Task: estimate the derived from HSE06, and from the study of a defect (r2SCAN, against HSE06's band edges, with one trapped carrier's self-interaction removed) result for B on Ge's site in MgGeAs2 (space group I-42d).
Answer: formation energy of ionized B at the VBM 2.00 eV